| Compound | Space group | Case | Theory | Remark | Result |
|---|---|---|---|---|---|
| tetragonal ScPdCuGe2 | I-4m2 | - | HISS | - | calculated VBM–CBM gap 0.00 eV |
| tetragonal AgCu2AuSn2 | I4mm | - | HSE06 | - | density of states within about 0.2 eV of the Fermi energy 0.276 states/eV per atom |
| Li4AgAu3S4 | C2/m | - | RS-DDH | - | calculated Eg^dir 2.325 eV |
| monoclinic W2GaC | Cm | - | HSEsol | - | density of states within about 0.4 eV of the Fermi energy 0.422 states/eV per atom |
| rhombohedral Li4NBr | R-3m | - | PBEsol | - | mean atomic volume 13.4 Å3/atom |
| tetragonal Rb2Sc2F4Br3Cl | I4mm | - | r2SCAN | - | calculated density 3.418 g/cm^3; average distance from each atom to its closest neighbor 2.452 angstrom; unit-cell parameter a 5.747 angstrom; cell parameter along the c axis 18.00 angstrom; mean Cl NN distance 2.498 angstrom; mean Br NN distance 2.652 angstrom |
| MgZnTe2 | P-4m2 | -2.25% biaxial strain in the (001) plane | r²SCAN+D4 | - | calculated VBM–CBM gap 2.32 eV |
| tetragonal CaSc2Rh3 | P4/mmm | - | HSE12s | - | lowest zone-center optical phonon frequency (negative if imaginary) 81.97 cm⁻¹ |
| tetragonal Zr3Au2Cd | P4/mmm | - | HSE06 | - | heat of formation -0.34 eV per atom |
| trigonal W3MoS5Se3 | P3m1 | -0.8% strain applied along the [11-20] axis | CHGNet 0.3.0+D3(BJ) (machine-learned potential) | - | mean atomic volume 18.3 Å3/atom |
| Sc3RuAg2 | P4/mmm | +1% uniaxial strain along [001] | HSE06 | - | calculated VBM–CBM gap 0.00 eV |
| trigonal Mg3CdZn4S8 | P3m1 | - | PET-OMAD-S (machine-learned potential) | - | mean atomic volume 21.1 Å3/atom |
| FeNi4Ge3 | P4/mmm | - | PBEsol | - | lowest zone-center optical phonon frequency (negative if imaginary) 40.82 cm⁻¹ |
| Hf2TiSiC4 | P3m1 | - | MACE-MPA-0+D3(BJ) (machine-learned potential) | doubtful: it relaxed to a cell whose proportions differ from the given one's by over 8% | mean atomic volume 13.3 Å3/atom |
| hexagonal Mg4Cu2SnGe | P-6m2 | - | HSE12 | - | calculated VBM–CBM gap 0.00 eV |
| monoclinic Zn4SSe3 | Cm | under biaxial strain of -0.5% in the (001) plane | PET-OMAD-S (machine-learned potential) | - | elastic strain energy 0.323 meV per atom; average in-plane normal stress (+ tensile, − compressive) -0.490 GPa |